First-principles data

compound & system & theory & remark & transition level above valence band of monolayer MoS2 (+1/-1) [eV] \\
\hline
O dangling bond backed by one Hf near the amorphous HfO2/monolayer MoS2 interface & in the amorphous HfO2, 2.0 Å away from interface 1 & TASK & one site in one model; the same calculation in HSE06 missed its lab check & 0.38 \\